Calculations on the reaction Si(SiH3)4(g) → Si(SiH3)3* + SiH3* (dissociative adsorption) at the two atoms of one dimer (bare Ge and bare Ge) on otherwise hydrogen-covered germanium (001)-(2×1) surface (surface cell area 2.56 nm²) with rev-vdW-DF2//r²SCAN+rVV10 (remark: r2SCAN+rVV10 missed its lab check on barriers; a lower path may exist) yield an energy barrier measured from the adsorbed state of 0.91 eV, an ETS relative to separated reactants of 0.32 eV, a reverse barrier of 2.20 eV and a ΔE‡_overall, largest rise from any state to a subsequent one of 0.91 eV.

With rev-vdW-DF2 on r²SCAN+rVV10 geometries, we obtain for the reaction Si-H + CH3OH → Si-OCH3 + H2 of one molecule with one Si-H bond in hydrogenated amorphous silicon (a-Si:H) containing 10% hydrogen (H₁₂Si₁₀₈ supercell) (averaged over 3 representative bonds) (remark: barely checked against measurements; a learned potential made the glass; probably about 0.2 eV too low, to judge by coupled cluster on molecules) a reaction barrier measured from the molecule's most stable state beside the bond of 2.21 eV.

Calculations on the reaction O-Cu(dmap)* + H2O → O-Cu(OH)* + Hdmap (co-reactant's ligand exchange; following O-H* + Cu(dmap)2 → O-Cu(dmap)* + Hdmap; the grafted Cu is bonded to one O and one OH of the surface; dmap = 1-dimethylamino-2-propoxo) on α-cristobalite SiO2(101) with 4.9 single silanols per nm² (1.63 nm² cell) with HSE06-D3(BJ)//r²SCAN+rVV10 with a CCSD(T) cluster correction (remark: r2SCAN+rVV10 missed its lab check on barriers; the reference surface relaxed to a lower form) yield an energy barrier measured from the adsorbed state of 1.02 eV, an ETS relative to separated reactants of 0.30 eV and a reverse barrier from the adsorbed products of 0.34 eV.

With HSE06-D3(BJ)//r²SCAN+rVV10, we obtain for the reaction PH2C(CH3)3(g) → PHC(CH3)3* + H* (dissociative adsorption; PHC(CH3)3 goes to the Ga atom and H to the Sb atom) at two bonded surface atoms (bare Ga and bare Sb) on clean GaSb(110) (1.58 nm² cell) (remark: r2SCAN+rVV10 missed its lab check on barriers) an energy barrier measured from the adsorbed state of 1.64 eV, an ETS relative to separated reactants of 0.22 eV and a reverse barrier of 0.72 eV.